First-principles data

At the DD-r2SCAN level, the (Bi(Ge)–P(Ge)) defect complex in diamond-cubic germanium [Fd-3m, cubic] (net spin moment: 1 μB for charge +1, 0 μB for charge 0) (remark: one charge is never the lowest (negative U); it has rearranged away from the named sites; one vibration describes it poorly; such barriers missed their lab check, and real ones can be far lower) shows a classical capture barrier from the configuration-coordinate curves (hole capture at charge 0) of 0.09 eV.